Simulation summary

DD-r2SCANH with spin-orbit coupling predicts that Br6 O2 Rb8 (space group I4/mmm, #139) has an excess of the smallest direct bandgap over the fundamental bandgap at the DD-r2SCANH level of 0.02 eV.

PBE0 gives SrThF6 (space group P-6m2) a heat of formation of -4.19 eV per atom.

r2SCAN+D4 predicts that (C2H8N)2(Br2)Br2 (space group C2/m, #12) has a magnetic moment of 0.00 μB/atom.

r2SCAN+U gives F2 O1 V2 (space group P-3m1, #164) a largest site-resolved magnetic moment of 2.20 Bohr magnetons, a magnetisation μ0M of 0.00 T and an energy by which FM order is favored over the best competing order of -186 meV per magnetic atom.

r2SCAN predicts that B4 Nb2 Ni1 Zr1 (space group Pmmm, #47) has a volume per atom of 10.9 Å^3/atom.

PBE predicts that Al2 Li1 Mg1 Ni1 Y1 (space group Cmcm, #63) has a volume per atom of 19.2 Å^3/atom.

HSE06 with spin-orbit coupling predicts that Cu1 P3 Si2 (space group Cc, #9) has an offset of the lowest direct bandgap above the fundamental bandgap (HSE06 hybrid functional with spin–orbit interaction) of 0.00 eV and a HSE06 energy gap without minus with spin-orbit interaction of 0.00 eV.

r2SCAN+rVV10 gives dicesium trisulfide (space group Cmc2_1, #36) a magnetic moment of 0.00 μB/atom.